At the r²SCAN level, Fe5SiB2 (I4/mcm) shows a lowest antisite pair formation energy of 1.48 eV.
According to r2SCAN+rVV10, monoclinic VTe₂ (C2/m, no. 12) (remark: another defect is cheaper) has a lowest antisite pair formation energy of 2.93 eV.
According to r²SCAN, tetragonal SnCu₈ (I4/mmm, no. 139) has a lowest antisite pair formation energy of -0.04 eV.
According to r2SCAN+rVV10, monoclinic InAsS (P2₁/m, no. 11) has a lowest antisite pair formation energy of 1.86 eV.
According to HSE, orthorhombic CdAg₂GeS₄ (Pna2₁, no. 33) has a lowest antisite pair formation energy of 0.20 eV.
According to r2SCAN+rVV10, monoclinic Ni₇Si₃ (C2/m, no. 12) has a lowest antisite pair formation energy of 1.38 eV.
At the r²SCAN level, chalcopyrite CdGeAs2 (I-42d) (elements: metals) shows a lowest antisite pair formation energy of 1.29 eV.
According to r²SCAN, tetragonal Sr₅Si₃ (I4/mcm, no. 140) (remark: another defect is cheaper) has a lowest antisite pair formation energy of 2.98 eV.